DFT results

| Compound | Symmetry | Case | Method | Remark | Result |
|---|---|---|---|---|---|
| Ga1 In1 O4 Zn1 | - | PKA on the O sublattice, layered, Ga/Zn-ordered, axes b < a < c, PKA bonded to 1 Ga and 3 In, 182-atom supercell, 0 K, recoil ~3° off [001], 56° from the closest bond direction, impact parameter 1.7 Å to the O atom 4.5 Å ahead, single trajectory, recoil energy 15.7 eV | r2SCAN molecular dynamics | may be off, as a trajectory didn't conserve energy well | distance of the primary knock-on atom (PKA) from its initial position at 2.45 fs 0.33 Å; distance of the primary knock-on atom (PKA) from its initial position at 4.09 fs 0.55 Å; distance of the primary knock-on atom (PKA) from its initial position at 5.76 fs 0.76 Å; distance of the primary knock-on atom (PKA) from its initial position at 8.37 fs 1.07 Å; distance of the primary knock-on atom (PKA) from its initial position at 12.2 fs 1.47 Å; distance of the primary knock-on atom (PKA) from its initial position at 18.96 fs 2.06 Å |
| Al1 As1 | F-43m | PKA on the Al sublattice, struck atom bonded to 4 As, 22.6 eV transferred, single event, 144 atoms per cell, 0 K, initial momentum along [-1 -0.72 0.65], 11° off the direction to a bonded atom, As lying 2.4 Å downrange at a lateral offset of 0.5 Å | r2SCAN molecular dynamics | - | distance of the primary knock-on atom (PKA) from its initial position at 37.59 fs 1.08 Å; distance of the primary knock-on atom (PKA) from its initial position at 54.05 fs 0.83 Å; distance of the primary knock-on atom (PKA) from its initial position at 81.35 fs 1.19 Å; distance of the primary knock-on atom (PKA) from its initial position at 123.89 fs 2.29 Å; distance of the primary knock-on atom (PKA) from its initial position at 182.15 fs 2.88 Å; distance of the primary knock-on atom (PKA) from its initial position at 272.01 fs 2.18 Å |
| AlSb | F-43m | recoiling Al atom, bonded to 4 Sb, 144-atom cell at 0 K, kicked about 3° off [-1-1-1], 68° from pointing at a bonded neighbour, on a line that passes 2.3 Å from the Sb atom 4.6 Å ahead, one trajectory after a recoil of 24.8 eV | r2SCAN molecular dynamics | - | distance of the primary knock-on atom (PKA) from its initial position at 406.33 fs 1.70 Å; distance of the primary knock-on atom (PKA) from its initial position at 606.57 fs 2.73 Å; distance of the primary knock-on atom (PKA) from its initial position at 912.96 fs 2.76 Å; distance of the primary knock-on atom (PKA) from its initial position at 1365.85 fs 2.50 Å |
| Al1 F3 | - | PKA on the F sublattice, α-AlF3, 2 Al neighbours, 176-atom supercell at 0 K, PKA direction [0.86 0.14 -1 0.32], 29° from the closest bond direction, impact parameter 0.9 Å with the Al atom 1.6 Å ahead, single trajectory at E_PKA = 29.7 eV | r2SCAN molecular dynamics | - | distance of the primary knock-on atom (PKA) from its initial position at 29.95 fs 2.80 Å; distance of the primary knock-on atom (PKA) from its initial position at 46.52 fs 3.57 Å; distance of the primary knock-on atom (PKA) from its initial position at 69.41 fs 3.71 Å; distance of the primary knock-on atom (PKA) from its initial position at 101.11 fs 4.08 Å; distance of the primary knock-on atom (PKA) from its initial position at 151.93 fs 4.47 Å; distance of the primary knock-on atom (PKA) from its initial position at 226.25 fs 4.64 Å |
| Sb2Te3 | - | recoiling Te atom, tetradymite structure, bonded to 3 Sb, 140-atom cell at 0 K, at r2SCAN+rVV10's lattice, kicked about 3° off the line of one of its bonds, away from that neighbour, 86° from pointing at a bonded neighbour, 122° from the c axis, on a line that passes 1.2 Å from the Te atom 3.7 Å ahead, one trajectory after a recoil of 11.9 eV | r2SCAN molecular dynamics | - | distance of the primary knock-on atom (PKA) from its initial position at 78.66 fs 2.54 Å; distance of the primary knock-on atom (PKA) from its initial position at 121.04 fs 3.04 Å; distance of the primary knock-on atom (PKA) from its initial position at 180.47 fs 3.51 Å; distance of the primary knock-on atom (PKA) from its initial position at 262.97 fs 3.98 Å; distance of the primary knock-on atom (PKA) from its initial position at 397.97 fs 3.89 Å; distance of the primary knock-on atom (PKA) from its initial position at 592.97 fs 3.36 Å |
| Hf1 O2 | - | PKA on the Hf sublattice, m-phase baddeleyite, axes a < b < c, monoclinic angle 99°, bound to 7 O, 192-atom cell, 0 K, struck atom sent about 3° off [010], 38° away from pointing at a bonded neighbour, impact parameter 1.3 Å relative to the O atom 1.6 Å in front, one simulation at a recoil energy of 42.8 eV | r2SCAN molecular dynamics | - | distance of the primary knock-on atom (PKA) from its initial position at 92.12 fs 3.62 Å; distance of the primary knock-on atom (PKA) from its initial position at 137.05 fs 3.62 Å; distance of the primary knock-on atom (PKA) from its initial position at 207.14 fs 3.23 Å; distance of the primary knock-on atom (PKA) from its initial position at 311.03 fs 3.01 Å; distance of the primary knock-on atom (PKA) from its initial position at 465.94 fs 2.76 Å |
| Mo1 S2 | - | PKA on the S sublattice, 2H, 3-fold Mo-coordinated PKA, 150 atoms, T = 0 K, r2SCAN+rVV10 lattice constants, PKA direction [0.7 0.3 -1 0.48] at 31° to a bond, impact parameter 0.8 Å on the S atom 4.4 Å ahead, one run, E_PKA = 51.4 eV | r2SCAN molecular dynamics | - | distance of the primary knock-on atom (PKA) from its initial position at 442.21 fs 6.52 Å; distance of the primary knock-on atom (PKA) from its initial position at 665.53 fs 6.65 Å; distance of the primary knock-on atom (PKA) from its initial position at 992.02 fs 6.51 Å |